Calculated properties

Task: estimate the hybrid DFT (HSE06) result for TlPtAsO6 (P312, No. 149).
Answer: calculated min. direct gap 2.115 eV